Within r2SCAN meta-GGA, a Bi_Ge center in LaZrGe (I4/mmm) (substitution level 1/10) is found to have a density of states within about 0.4 eV of the Fermi level of 1.183 states/eV per atom.

A Pd_Rh center (9-fold site) in YRh4Ga6 (P-6m2) (substitution level 1/12) was studied in DFT (PBEsol), where its density of states within about 0.4 eV of the Fermi level equals 0.392 states/eV per atom.

A neutral V_O center in YMn7O12 (Im-3) (40-atom supercell) was studied in r2SCAN meta-GGA (remark: not the ground state), where its density of states within about 0.4 eV of the Fermi level equals 0.180 states/eV per atom, its spin polarisation near the Fermi level equals 89.12 %, its net spin moment of the cell equals 56 μB and its largest spin moment on one atom equals 4.029 μB.

A Zn_Ga center (site 2 of 3) in Y2Pt3PdGa4 (C222) (substitution level 1/12) was studied in r2SCAN+rVV10, where its density of states within about 0.4 eV of the Fermi level equals 0.501 states/eV per atom.

Within r2SCAN meta-GGA, a Sn_Sb center in Ni2AuInSb (P3m1) (substitution level 1/6) is found to have a density of states within about 0.4 eV of the Fermi level of 0.431 states/eV per atom.

SnPtS3Te (P3m1) was studied in r2SCAN+rVV10, where its density of states within about 0.4 eV of the Fermi level equals 0.237 states/eV per atom.

Within SCAN+rVV10, Ga6AlSn (P4/mmm) (remark: doubtful) is found to have a density of states within about 0.4 eV of the Fermi level of 0.443 states/eV per atom.

Within HSE06 hybrid DFT, a neutral Ga-on-Zn antisite (site 1 of 2) in Zn3GaO4 (I-42m) (32-atom cell) is found to have a density of states within about 0.4 eV of the Fermi level of 0.087 states/eV per atom.

Within BEEF-vdW, a neutral Sr_i center in Sr8Sb5S (I-4) (28-atom supercell) is found to have a density of states within about 0.4 eV of the Fermi level of 0.011 states/eV per atom.

Within HSE06 hybrid DFT, a Fe_Ni center (next to 2 Co, 8 Ni and 2 Pd) in Co7Pd4Ni5 (Pmm2) (with 20% iron) (remark: doubtful: the cell isn't fully relaxed) is found to have a density of states within about 0.4 eV of the Fermi level of 0.347 states/eV per atom, a spin polarisation near the Fermi level of -35.64 %, a net spin moment of the cell of 23.21 μB and a largest spin moment on one atom of 3.485 μB.

Ag2CuAl2 (Imm2) was studied in DFT-LDA, where its density of states within about 0.4 eV of the Fermi level equals 0.304 states/eV per atom.

A neutral V_S center in palladium phosphide sulfide (P213) (24-atom supercell) was studied in r2SCAN meta-GGA, where its density of states within about 0.4 eV of the Fermi level equals 0.430 states/eV per atom.